AlN (aluminum nitride), Mg–C complex (MgAl–CN), charge +1, spin 1/2, about C1 symmetry, nucleus: Al with 3 N at 1.86 to 1.88 Å and 1 C at 1.93 Å, 1.93 Å from the atom with the most spin / HSE06 (remark: this charge is never the stable one; the isotropic part lacks core polarization) / isotropic ²⁷Al hyperfine coupling a: -25.1 MHz / axial ²⁷Al hyperfine coupling b (A∥ = a + 2b): -0.46 MHz
sapphire (Al₂O₃), vacancy–La complex (VO–LaAl), charge -1, spin 1/2, about C1 symmetry, nucleus: Al with 5 O at 1.82 to 2.06 Å, 2.76 Å from the atom with the most spin / DD-PBE0 on HSE06 geometries (remark: the isotropic part lacks core polarization) / isotropic ²⁷Al hyperfine coupling a: 643 MHz / axial ²⁷Al hyperfine coupling b (A∥ = a + 2b): 28.5 MHz
ordered Hf₀.₅Zr₀.₅O₂ (space group #7), Ga–Al complex (GaHf–AlHf), polar orthorhombic phase, Hf and Zr in alternate (001) planes, charge -1, spin 1/2, about C1 symmetry, nucleus: Al with 6 O at 1.85 to 2.04 Å, part of the defect, 1.85 Å from the atom with the most spin / PBEsol on HSE06 geometries (remark: this charge is never the stable one; the isotropic part lacks core polarization) / isotropic ²⁷Al hyperfine coupling a: -25.6 MHz / axial ²⁷Al hyperfine coupling b (A∥ = a + 2b): 1.18 MHz